DFT results

Zn$_6$Mo (space group Fm$\bar{3}$m), Cu at the Zn position (CuZn), 1/24 substitution
functional: PET-OMAD-S (machine-learned potential)
ΔE$_{sub}$: 0.7 eV

ZnCd$_4$MgTe$_6$ (space group P3m1), Tl at the Cd position (TlCd) (site 3 of 4), 1/12 substitution
functional: r²SCANh
remark: doubtful
calculated largest eigenvalue gap in the neighborhood of the Fermi level: 0.662 eV
net spin magnetic moment per cell: 0.997 μ_B

YbPdPb (space group P-62m), Au substituting for Pd (next to 3 Pb and 6 Yb), 16.7% Au
functional: LDA
remark: doubtful
DOS within ~0.4 eV of E$_F$: 0.472 states/eV per atom

Ti$_2$ZrC$_3$ (space group I4/mmm)
functional: PBEsol+DMFT
largest long-lived d-shell local moment in the paramagnetic state: 0.000 μ_B
largest instantaneous d-electron local moment: 1.480 μ_B
QP mass enhancement: 1.028